Calculated properties

We ran LDA on Sb substituting for Te in SnMoSe3Te (P3m1) (1 in 4) and found that its density of states within about 0.4 eV of the Fermi level is 0.339 states/eV per atom. When the (111) surface of Cs2MnBr6 (Fm-3m) (12.2 Å film) is calculated with TASK, the ionization potential is 6.4 eV. We ran PET-OMat-S (machine-learned potential) on SrMgAg2In2 (P-3m1, #164) and found that its formation energy is -0.3 eV per atom. When a (100)-oriented surface of YSc4N5 (I4/m, #87) (t_film = 10.8 Å) is calculated with HSE06, the ionization potential is 4.0 eV. When Cl on the O site (Cl_O) in K3WO3F3 (R3, #146) (site fraction 1/9) is calculated with HSE06, the lattice constant a is 6.283 Å, the lattice constant c is 15.82 Å, the mean distance from the doped site to its nearest neighbour is 2.454 Å and the change in volume per atom is 3.884 %. We ran PBEsol on a (11-20)-oriented surface of BaIrPdO6 (P312, #149) (t_film = 10.5 Å) and found that its net magnetic moment is 0.0 μB per atom. When Sn on the Si site (Sn_Si) in Zr2Rh3Si (R-3m, #166) (site fraction 1/4) is calculated with r2SCAN+SOC, the density of states within about 0.4 eV of the Fermi level is 0.619 states/eV per atom. We ran TM on In substituting for Ge in GeSi12C (R3m) (1 in 4) and found that its density of states within about 0.4 eV of the Fermi level is 0.089 states/eV per atom. When a (010)-oriented surface of Fe2Nb2O7 (C2/m, #12) (t_film = 12.1 Å) is calculated with HSEsol, the theoretical band gap is 2.3 eV. We ran HSE06 on AuInBi (P63mc, #186) and found that its theoretical band gap is 0.0 eV. When the (100) surface of SnTe3 (P4/nmm) (6.6 Å film) is calculated with PBEsol+D3, the theoretical band gap is 0.0 eV. We ran r2SCAN on Ta on the In site (Ta_In) (7-fold site) in Pd3In7 (Im-3m, #229) (site fraction 1/28) and found that its density of states within about 0.4 eV of the Fermi level is 0.279 states/eV per atom.